Computed values

[PBEsol ΔSCF on r²SCAN+rVV10 geometries] Si(100)-(2×1) with two H atoms per dimer, one at each end, surface Si atom (bonded to 3 Si, and to In of the adsorbate; 1.2 Å below the adsorbate-free surface's top heavy atom; one of 2 alike) beside reacted InMe3 (split into CH3In (on Si) and 2 × CH3 (on Si)), coverage 0.85 per nm² (remark: its lab check passed, but had no case like this; other products may be lower): core-level Si 2p3/2 binding energy (from the vacuum level of the adsorbate-free surface, calibrated to one measured line) = 103.82 eV, core-level Si 2p3/2 binding-energy shift (relative to the substrate's own line) = -0.17 eV
[PBEsol ΔSCF on r²SCAN+rVV10 geometries] dehydrated amorphous SiO2 surface exposing strained silicon atoms and bearing 1.4 free OH groups per square nanometer, surface Si atom (bonded to 3 O, and to N of the adsorbate; 1.3 Å below the adsorbate-free surface's top heavy atom; one of 3 alike) beside reacted Hf(NEtMe)4 (split into C6H16HfN2 (on O and Si) and 2 × C3H8N (on Si)), coverage 0.69 per nm² (remark: its lab check passed, but had no case like this; one small patch, and a learned potential made the glass; the surface is metastable, as it has a lower form; other products may be lower): core-level Si 2p3/2 binding energy (from the vacuum level of the adsorbate-free surface, calibrated to one measured line) = 107.50 eV, core-level Si 2p3/2 binding-energy shift (relative to the substrate's own line) = -1.07 eV